Simulation summary

| crystal | space group | method | remark | result | measured |
|---|---|---|---|---|---|
| eta-diiron carbide | - | r²SCAN | the magnetic order is undecided | maximum local magnetic moment 1.94 Bohr magnetons; magnetization 1.58 T; absolute spin polarisation at the Fermi level 68 %; energy by which FM order is favored over the best competing order 3 meV per magnetic atom | Fe2C (ε): saturation moment per atom = 1.15 μB |
| TeSe | P1, triclinic | HSE | - | calculated direct gap E$_g$^dir 1.09 eV | Se0.5Te0.5 (alloy, P3121): optical gap = 0.75 eV (approximate, nominal composition, optical absorption) |
| Mn$_2$Al | I4/mmm, tetragonal | r²SCAN | - | calculated band gap 0.0 eV | - |
| Cu$_3$Cr$_4$Se$_8$ | Imm2, orthorhombic | r²SCAN | - | E$_{form}$ -0.6 eV per atom | - |